Calculated properties

We ran DFT (r2SCAN) on ScZr2N3 in #164 and found that its density ρ is 6.30 g cm⁻³, its decomposition energy (negative if stable) is 12 meV/atom, its cohesive energy is 7.00 eV atom⁻¹ and its N(E_F) is 0.26 per eV per atom.
When SrPd3Bi2 in #12 is calculated with Meep, on r2SCAN, the image contrast of the mask's dense lines is 95.2 % and the mask's best-focus shift between two pitches is 8.2 nm.
When AcPtAl in #62 is calculated with DFT (r2SCAN), the shear elastic modulus is 19 GPa and the modulus of elasticity in tension is 53 GPa.
We ran DFT (r2SCAN) on theta-Ni2Si in P63/mmc and found that its middle principal plasma frequency normalised by the highest is 1, its solar absorptance of a flat surface is 43 %, its daylight transmittance at a film thickness of 10 nm is 35.6 %, its −Re(ε)/Im(ε) at a wavelength of 555 nm is 0.13, its reflectance at 555 nm is 48 % and its variation of reflectance R with polarisation at 555 nm is 1 points.